Computed values

Formula, Symmetry, System, Theory, Remark, Result, experimental value
SrIr6SiAs3, P-6m2, "neutral Ir vacancy (10-fold site), 33-atom cell", DFT-r2SCAN, -, density of states within about 0.4 eV of the Fermi level 0.379 states/eV per atom, -
Au2RhSc3, P4/mmm, "neutral Va(Sc) center (next to 4 Au, 4 Rh and 6 Sc), 24-atom cell, from the pure elements", PET-MAD-S 1.6 (machine-learned potential), -, formation energy 2.74 eV, -
SnPtS2Te2, P3m1, "Br substituting for S (site 1 of 2), 1 in 8", r2SCAN+D3(BJ), -, substitution energy -0.02 eV, -
Zn2CuP2O8 (001) surface, P-1, 18.4 Å film, PBEsol+DMFT, -, largest lasting moment of a d shell in the paramagnet 0.870 μB; largest instantaneous moment of a d shell 0.942 μB, -
Bi2CoY6, P-62m, -, PET-OMat-S (machine-learned potential), -, volume 27.9 Å³/atom, -
SnPb5S3Te3, Cm, -, DFT-r2SCAN, -, formation energy -0.50 eV/atom, -
Co3Ti, -, "thin (0001)-oriented layer, about 8 Å thick, with Pt for the outermost Ti", DFT (LDA), -, work function 5.41 eV, -
CoSe2 (001) surface, C2/m, 8.0 Å film, DFT-HSE06, -, calculated band gap 0.00 eV, "bulk CoSe2 (pyrite, Pa-3): band gap 0 eV (a metal, no gap)"
Co8Nb3Ti, P3m1, "Zr(Nb) center (next to 12 Co and 4 Nb), 1 in 9", DFT-r2SCAN, doubtful, lattice constant a 4.793 Å; lattice constant c 7.795 Å; mean distance from the doped site to its 16 nearest neighbours 2.863 Å; change in volume per atom 0.493 %, -
PdSrP (11-20) surface, P6_3/mmc, 10.2 Å film, BLYP, -, work function 3.34 eV, -
delafossite InCuO2, R-3m, "W(Cu) center, 1 in 7", DFT-r2SCAN, -, substitution energy 3.02 eV, -
CuNiTe, -, "thin (001)-oriented layer, about 12 Å thick (on the ordered crystal's own axes), with Mn for the outermost Cu", DFT-HSE06, -, density of states within about 0.2 eV of the Fermi level 0.269 states/eV per atom; spin polarisation near the Fermi level 25.50 %; largest spin moment on one atom 4.297 μB, -